Computed values

DFT (r2SCAN) predicts that ZnIn2O4 (space group Imma) has a V/N of 12.6 Å3/atom.
r²SCAN+rVV10 predicts that MgC2 (space group P42/mnm) has a V/N of 12.6 Å3/atom.
DFT (r2SCAN) predicts that FeNi4 (space group Immm) has a V/N of 10.8 Å3/atom.
DFT (LDA) predicts that HfRh2Cu (space group P4/mmm) has a V/N of 14.0 Å3/atom.